With PET-OMat-S (machine-learned potential), we obtain for monoclinic ReRuIr₄ (space group P2/m) a shear modulus (Hill average) of 198.0 GPa, a Young's modulus (Hill average) of 493.4 GPa, a Poisson's ratio (Hill average) of 0.246, a longitudinal speed of sound in a polycrystal of 5.392 km/s, a transverse speed of sound in a polycrystal of 3.130 km/s and an elastic Debye temperature of 424.4 K. Calculations on triclinic CuV₂O₆ (space group P-1) with PBEsol yield a net moment of 0.11 μB/atom. With MACE-MPA-0 (machine-learned potential), we obtain for orthorhombic AgZn₂GaS₄ (space group Ama2) a shear modulus (Hill average) of 21.20 GPa, a Young's modulus (Hill average) of 57.08 GPa, a highest zone-centre vibration of the computed cell of 348.4 cm⁻¹, an energy relative to the I-42m order of 41.02 meV/atom, a Poisson's ratio (Hill average) of 0.346 and a longitudinal speed of sound in a polycrystal of 4.603 km/s. Calculations on hexagonal HoSH (space group P-6m2) (with the lattice vectors of HoSeH) with PBEsol+SOC yield a net moment of 1.27 μB/atom. With r2SCAN, we obtain for hexagonal Ba₄Ta₂O₉ (space group P6₃/m) (+2.4% [1-100] uniaxial strain) a static permittivity of 17.8. Calculations on TaO2 (space group I41/a) (+3% shear strain between [110] and [001]) with HSE06 yield a mean distance to the nearest neighbour of 1.974 Å, a shortest distance from Ta to its first shell of neighbours of 1.946 Å and a longest distance from Ta to its first shell of neighbours of 2.157 Å. With BEEF-vdW, we obtain for monoclinic Ni₄PdAgIn₆ (space group P2/m) an energy of formation of -0.13 eV/atom. With r2SCAN+D3(BJ), we obtain for triclinic C₄H₅NO₄S (space group P-1) (+1% (100) biaxial strain) a theoretical band gap of 3.94 eV. Calculations on V11Co (space group Immm) (+2.4% uniaxial strain along [001], other dimensions held) with PBEsol yield a density of states within about 0.4 eV of the Fermi level of 1.311 states/eV per atom, an energy relative to the unstrained cell of 6.073 meV/atom and a uniaxial stress, positive in tension of 5.970 GPa. With PBEsol, we obtain for rhombohedral BeCd₃S₂Se₂ (space group R3m) a hole mass (harmonic mean over directions) of 0.316 m_e, a shear modulus (Hill average) of 18.69 GPa, a Young's modulus (Hill average) of 50.82 GPa, an elastic constant C11 of 83.03 GPa and an elastic constant C12 of 43.99 GPa. With LMBJ, we obtain for orthorhombic InAlS₂Se (space group Cmc2₁) (+1.5% (010) biaxial strain) a hole mass (harmonic mean over directions) of 1.054 m_e. Calculations on monoclinic MgBi₂O₄ (space group C2/m) with LDA (remark: doubtful) yield a hole mass (harmonic mean over directions) of 0.922 m_e.